First-principles data

K$_{2}$Co$_{3}$Ga$_{13}$ (space group Pmma, no. 51)
functional: GGA-PBEsol
magnetization M: 0.00 μB per atom